Computed values

## ReSSe, two-dimensional crystal
DFT-LDA results
remark: doubtful
workfunction: 4.38 eV

## Ti2IrNiSi2 in P21/m, no. 11
r2SCAN meta-GGA results
V/N: 13.7 Å³ per atom

## indium metal in Im-3m, no. 229, Hg at a substitutional site (Hg_In), on 1 of 32 sublattice sites
DFT (PBE) results
remark: doubtful
substitution energy: -0.15 eV

## CdHgTe2 in P3m1, no. 156, (11-20) surface plane, d_slab = 9.2 Å
DFT (PBE) results
remark: doubtful: it includes the strain energy of another functional's geometry
surface energy: 0.18 J/m2

## Ga2Al3As4Sb in R3m, no. 160
PBE+D3 results
calculated smallest valence-to-conduction band gap at the same k-point: 0.289 eV

## CaCdS2O8 in Amm2, (010) surface, 6.9 Å film
DFT (PBEsol) results
calculated bandgap energy: 3.86 eV

## clausthalite (lead monoselenide), (110) surface plane, d_slab = 13.2 Å
HSE06 hybrid DFT results
IP: 5.06 eV

## In2TeSe in P3m1, sheet, 3 layers
HSE06@PBE results
remark: doubtful
CBM depth below vacuum: 4.54 eV

## La4Sb3 in I-43d, no. 220
DFT (PBEsol) results
near-Fermi-level density of states (DOS, window half-width ≈ 0.4 eV): 0.906 states/eV per atom

## Ge2Sb2Te5 in Cm, neutral Sb-on-Te antisite (site 2 of 5), 36-atom cell
DFT-LDA results
calculated energy gap between occupied and unoccupied states: 0.000 eV

## CoNiSi4 in Pmmn, no. 59, Fe incorporated on the Co sublattice (Fe_Co), on 1 of 4 sublattice sites
DFT (PBE) results
near-Fermi-level density of states (DOS, window half-width ≈ 0.4 eV): 0.251 states/eV per atom

## GeBiSbTe4 in R3m, no. 160, two-dimensional crystal, layer number N = 1
DFT (PBE) results
remark: doubtful
CBM depth below vacuum: 4.66 eV

## 1T'-TaTe2 in C2/m, (010) surface, 7.2 Å film
DFT (PBE) results
near-Fermi-level density of states (DOS, window half-width ≈ 0.4 eV): 0.502 states/eV per atom

## kesterite-type copper zinc silicon selenide, Al incorporated on the Zn sublattice (Al_Zn), on 1 of 4 sublattice sites
DFT (PBEsol) results
substitution energy: 0.78 eV

## 1T-SnSe2 in P-3m1, sheet, 3 layers
HSE06@PBE results
CBM depth below vacuum: 5.11 eV
experiment: SnSe2 (P-3m1): electron affinity 5.18 eV (n-type)

## As in Cmce, sheet, 3 layers
r2SCAN+D3(BJ) results
mean nearest-neighbour (NN) spacing: 2.469 Å
vertical height h between the lowest and highest atoms: 13.46 Å
average spacing between neighboring layers: 5.542 Å